Computed values

[rev-vdW-DF2//r2SCAN+rVV10] amorphous HfO2 with 6.7 OH per nm², reaction [C2H2N3]* + HfCp(NMe2)3 → NMe2* + [C2H2N3]Hf(C5H5)(NMe2)2* (HfCp(NMe2)3 = (cyclopentadienyl)tris(dimethylamido)hafnium) at a full inhibitor layer of 1,2,4-triazole (bound by triazole + OH* → C2H2N3* + H2O; 4.2 per nm²), 1.19 nm² cell (remark: not checked against measurements; an unconfirmed saddle; one patch of a glass that a learned potential made): transition-state energy relative to the separated reactants = 1.20 eV, surface reaction barrier starting from the adsorbed state = 2.00 eV